Compound; Symmetry; Method; Remark; Result
monoclinic intermetallic TaW₈Mo₃; C2/m, no. 12; r2SCAN; -; "mean Bader basin volume (Ta) 14.1 Å³; mean Bader basin volume (W) 16.6 Å³; mean Bader basin volume (Mo) 15.0 Å³"
orthorhombic PrTe₂Se; Cmcm, no. 63; HSE06; 4f levels left out; theoretical band gap 0.00 eV
orthorhombic intermetallic Nb₁₂PdGa₃; Pmmm, no. 47; r2SCAN; -; "electrons per atom (filled shells, Nb 4d) 4.2; band centre from the Fermi level (filled shells, Nb 4d) -1.99 eV; electrons per atom (filled shells, Pd 4d) 9.0; band centre from the Fermi level (filled shells, Pd 4d) -4.24 eV; electrons per atom (filled shells, Ga 4s) 1.0; band centre from the Fermi level (filled shells, Ga 4s) -7.12 eV"
TlCuZn2Br6; C2/c; r2SCAN+rVV10; -; "mean Bader basin volume (Tl) 33.6 Å³; mean Bader basin volume (Cu) 16.9 Å³; mean Bader basin volume (Zn) 13.8 Å³; mean Bader basin volume (Br) 36.2 Å³"
monoclinic Na₃CeY₂S₆ (sodium cerium yttrium sulfide); C2/m, no. 12; r2SCAN; -; magnetic moment 0.08 μB/atom
bøgvadite (Na₂Ba₂SrAl₄F₂₀); -; r2SCAN; -; volume 12.9 Å³/atom
cubic Ba₂HfZrSe₆ (barium hafnium zirconium selenide); Fm-3m, no. 225; r2SCAN+rVV10; -; formation energy -1.86 eV/atom
orthorhombic intermetallic AuBi; Cmcm, no. 63; r2SCAN; -; "electrons per atom (filled shells, Au 5d) 9.7; band centre from the Fermi level (filled shells, Au 5d) -4.67 eV; electrons per atom (filled shells, Bi 6s) 2.0; band centre from the Fermi level (filled shells, Bi 6s) -10.98 eV; electrons per atom (filled shells, Bi 6p) 3.2; band centre from the Fermi level (filled shells, Bi 6p) -3.30 eV"
cubic intermetallic MnRhIrGa; F-43m, no. 216; r2SCAN; -; bulk modulus 218 GPa
rhombohedral intermetallic Sr₅Pt₁₉; R-3m, no. 166; r2SCAN; -; "mean Bader charge (Sr) 1.44 e; mean Bader charge (Pt) -0.38 e"
tetragonal HfTaV₂Ge₂ (hafnium tantalum vanadium germanide); P4mm, no. 99; r2SCAN; -; "unscreened plasma energy of free electrons 3.32 eV; least unscreened plasma energy over polarisations 2.67 eV; lowest plasmon 19.61 eV; sunlight absorbed by an opaque piece 43 %; daylight through a 10 nm film 21 %; width of hyperbolic range 0.00 eV"
hexagonal titanium disulfide (TiS₂); P6₃mc, no. 186; r2SCAN+rVV10; -; "hole mass (in the ab plane) 0.17 m_e; hole mass (along c) 4.5 m_e"